DFT results

| formula | case | functional | remark | core-level Mo 3d5/2 binding energy (from the Fermi level, calibrated to one measured line) [eV] | core-level Mo 3d5/2 binding-energy shift (relative to the substrate's own line) [eV] | initial-state part of the Mo 3d5/2 shift (relative to the substrate's own line) [eV] | final-state (screening) part of the Mo 3d5/2 shift (relative to the substrate's own line) [eV] |
|---|---|---|---|---|---|---|---|
| clean Mo(110) | surface Mo atom (bonded to 10 Mo, and to F and Si of the adsorbate; level with the adsorbate-free surface's top heavy atom) beside intact adsorbed SiF2, areal coverage of 0.89 per square nanometer | r²SCAN ΔSCF on r²SCAN+rVV10 geometries | its lab check passed, but had no case like this | 227.81 | -0.09 | 0.03 | -0.12 |